Ti5Si3 (P63/mcm) by r2SCAN+rVV10 -> energy of cohesion 5.70 eV atom⁻¹
LaB6 (lanthanum hexaboride) (Pm-3m) by r2SCAN+D4 -> formation energy -0.6 eV atom⁻¹ [expt.: formation enthalpy -400.4 kJ/mol (298 K, solution calorimetry in Pt)]